Computed values

amorphous In-Ga-Zn-O (In:Ga:Zn = 2:3:1), O atom (bonded to 2 In and 1 Ga at 1.92 to 2.04 Å), quenched sample no. 8, free of defects by LAK on r2SCAN geometries (remark: such values missed their lab check; a learned potential made the glass) -> ¹⁷O quadrupole coupling C_Q (eQV_zz/h) 4.67 MHz
zinc-blende AsGa, N–S complex (N(As)–S(As)), charge +1, atom: N with 4 Ga at 2.03 to 2.10 Å, part of the defect by r2SCAN ΔSCF (remark: such values missed their lab check; one k-point can split like atoms by about 0.3 eV) -> N 1s core-level binding energy shift relative to substitutional N on the As site in charge state 0 0.29 eV, initial-state component of the N 1s XPS chemical shift, referenced to nitrogen substituting for arsenic in the 0 charge state 0.29 eV, N 1s XPS shift due to final-state effects (referenced to nitrogen substituting for arsenic in the 0 charge state) 0.00 eV